DFT results

compound	space group	system	theory	result
BaBiI	P4/nmm	-	r2SCAN+rVV10	principal EFG component V_zz at Bi -121.02 10²¹ V/m²; EFG asymmetry parameter η at Bi 0.00; highest pure quadrupole resonance frequency of bismuth-209 205.8 MHz
CsMg4Bi3	P4/mmm	element: Bi	DFT (PBE)	principal EFG component V_zz at Bi 4.51 10²¹ V/m²; EFG asymmetry parameter η at Bi 0.00; ²⁰⁹Bi quadrupole coupling constant 46.00 MHz; highest pure quadrupole resonance frequency of bismuth-209 7.70 MHz